DFT results

When BiCuO2 [R-3m] is calculated with r2SCAN meta-GGA, the atomic volume is 17.2 A^3/atom.

We ran r2SCAN+rVV10 on InCrS3 [P21/m] and found that its atomic volume is 20.1 A^3/atom.

When CaHfIr2 [P4/mmm] is calculated with r2SCAN meta-GGA, the atomic volume is 18.5 A^3/atom.

We ran r2SCAN meta-GGA on Ca6Zn5Si [Cmmm] and found that its atomic volume is 24.1 A^3/atom.